At the DFT-PBEsol level, Ga4Se5S (Cm) shows a v_t (polycrystal) of 1.771 km/s and a Debye temperature Θ_D from the average sound velocity of 196.5 K. According to PBEsol on HSE06 bands + SOC, Al2GaN3 (P-3m1, trigonal) (uniaxial strain ∥ [11-20]: +1%) has an electron mobility (directional average, 300 K) of 529.2 cm²/Vs, a longitudinal electron mobility (parallel to stress, 300 K) of 595.0 cm²/Vs, an electron mobility μ_e at 300 K averaged over directions normal to the stress axis of 496.3 cm²/Vs, a direction-averaged hole drift mobility at 300 K of 51.25 cm²/Vs, a 300 K mobility of holes in the loading direction of 15.00 cm²/Vs and a 300 K mobility of holes averaged over directions perpendicular to the stress of 69.37 cm²/Vs. According to MACE-MPA-0 (machine-learned potential), Zn3Cd2S2Te3 (R3m, rhombohedral) (under 0.5 GPa pressure) has a cell volume per atom of 28.3 Å3/atom. At the DFT (LDA) level, Cu2CaSi (P6_3/mmc, hexagonal) shows a cell volume per atom of 16.8 Å3/atom. According to DFT-PBEsol, SnS2 (I4/mcm, tetragonal) has an electronic density of states near the Fermi level (within about 0.4 eV) of 0.085 states/eV per atom. At the DFT-HSE06 level, ZrGeO4 (Cmmm, orthorhombic) shows a calculated E_gap of 3.08 eV. According to DFT-r2SCAN, GaCuNb4 (I422, tetragonal) has a formation energy per atom of -0.14 eV per atom. At the PET-OMAD-S (machine-learned potential) level, GaIn5As2Sb4 (C2, monoclinic) (+4.5% biaxial strain in (001), no Poisson relaxation) shows a wavenumber of the lowest-lying optical phonon at the Brillouin zone centre (negative if imaginary) of 45.40 cm-1. According to PET-OMat-S (machine-learned potential), PdZr2Si2 (C2/m, monoclinic) has a highest phonon frequency at q = 0 for the cell used in the calculation of 417.5 cm-1. At the DFT-HSE06 level, AuAgSr2O4 (C2/m, monoclinic) (ε_biax = +1% in the (100) plane) shows a first-shell Sr bond distance (max.) of 2.615 angstrom and a lattice strain perpendicular to the (100) planes of -0.777 %. At the DFT-PBEsol level, CaC2N2Se2 (C2/c) (+3.6% uniaxial strain along [010]) shows a strain energy E_s of 2.281 meV per atom and a tension-positive uniaxial stress of 1.102 GPa. According to HSE03+SOC, InLuF4 (C2/c, monoclinic) has a calculated E_gap of 3.56 eV.